Q: What does r2SCAN+rVV10 give for Np₂O₂IBr [P4mm, tetragonal]?
A: The in-plane electron effective mass m*_ab is 1.3 m_e and the electron effective mass along c is 3.7 m_e.